DFT results

a-InGaZnO4 obtained at a quenching rate of 270 K ps⁻¹, O atom (bonded to 3 Ga and 1 Zn; to 3 Ga without the defect; 3.06 Å from the defect) at an O vacancy holding two H (charge +2; as one H on metal and a hydroxyl; the missing O was bonded to 3 Zn; nearest metals Zn at 1.8 Å, Zn at 2.2 Å, Zn at 2.5 Å, Zn at 3.2 Å and In at 3.7 Å)
functional: DFT (r2SCAN)
remark: such values missed their lab check; a learned potential made the glass
oxygen-17 quadrupolar coupling C_Q: 2.93 MHz
quadrupolar asymmetry parameter η_Q: 0.66